First-principles data

Ir(111), with a quarter layer of O in fcc hollows (2×2), recoil ejection of IrO from the surface, kick along the outward normal to the group IrO as a whole with ligands that it shared with its neighbours, which has 9 Ir-Ir and 2 O-Ir bonds to the surface and whose Ir lies 1.22 Å below the highest atom, 1.02 nm² cell at 0 K by r2SCAN molecular dynamics (remark: not checked against measurements) → estimated asymptotic outward kinetic energy of IrO for an initial recoil energy of 9.908 eV 0.60 eV, estimated asymptotic outward kinetic energy of IrO for an initial recoil energy of 10.46 eV 1.30 eV, estimated residual outward kinetic energy of Ir after escape, for a recoil energy of 14.3 eV 4.19 eV